We ran PBEsol on Ba2ZrSnO6 (barium zirconium tin oxide) (Fm-3m) and found that its static dielectric constant is 28.1.
We ran revPBE on hexagonal diamond Si (P63/mmc) (-1.5% biaxial strain in the (0001) plane) and found that its energy relative to the unstrained cell is 6.523 meV/atom and its mean in-plane stress, positive in tension is -3.400 GPa.
When Ti3CoPd2Ge3 (titanium cobalt palladium germanide) (Amm2) (+1% uniaxial strain along [100]) is calculated with LDA, the density of states within about 0.2 eV of the Fermi level is 0.799 states/eV per atom.
We ran LDA on W2MoReSe8 (tungsten molybdenum rhenium selenide) (Pmm2) (remark: doubtful: it includes the strain energy of another functional's geometry) and found that its formation energy is -0.52 eV/atom.
When GeSi3O8 (Pmmm) is calculated with SCAN, the hole mass (harmonic mean over directions) is 1.264 m_e.
When K2PbBrF6 (Fm-3m) is calculated with LAK, the density of states within about 0.2 eV of the Fermi level is 0.898 states/eV per atom.
When NbV3O8 (niobium vanadium oxide) (P2/m) is calculated with PBEsol, the density of states within about 0.4 eV of the Fermi level is 0.493 states/eV per atom, the spin polarisation near the Fermi level is 85.24 % and the largest spin moment on one atom is 1.367 μB.
We ran PBEsol on a free-standing 2D crystal of W2SSe3 (+1.6% uniaxial strain in its plane, at right angles to a shortest lattice vector, other dimensions held) (remark: doubtful) and found that its electron affinity is 3.84 eV.
We ran PBE0 on β-chromium orthophosphate (+3% biaxial strain in the (001) plane, other dimensions held) (remark: not the ground state) and found that its calculated band gap is 4.13 eV.
When YInFe2O6 (R32) is calculated with WC, the magnetic moment is 0.60 μB/atom.
We ran r2SCAN on Hg3Zn3SeTe5 (P3m1) (+0.5% biaxial strain in the (0001) plane) and found that its strain normal to the (0001) plane is -0.323 %.
When RhCu2 (I4/mmm) is calculated with PBE, the volume is 12.8 Å³/atom.
We ran r2SCAN on ZrWMo2N4 (zirconium tungsten molybdenum nitride) (P2/m) (+3% uniaxial strain along [010]) and found that its density of states within about 0.2 eV of the Fermi level is 0.446 states/eV per atom, its energy relative to the unstrained cell is 11.05 meV/atom and its uniaxial stress, positive in tension is 11.14 GPa.
When PdHfO3 (palladium hafnium oxide) (R-3) (+3% uniaxial strain along [0001]) is calculated with PBE, the lattice constant a is 5.445 Å, the lattice constant c is 15.23 Å, the density is 8.485 g/cm³, the mean distance to the nearest neighbour is 2.086 Å, the shortest distance from Hf to its first shell of neighbours is 2.038 Å and the longest distance from Hf to its first shell of neighbours is 2.194 Å.
We ran LDA on TiAl (P-6m2) (-3% biaxial strain in the (0001) plane, other dimensions held) and found that its density of states within about 0.2 eV of the Fermi level is 1.043 states/eV per atom, its mean Fermi velocity is 3.329 10⁵ m/s, its energy relative to the unstrained cell is 23.54 meV/atom and its mean in-plane stress, positive in tension is -9.093 GPa.
When HgMg2SSe2 (Imm2) is calculated with MACE-MPA-0 (machine-learned potential), the formation energy is -0.91 eV/atom.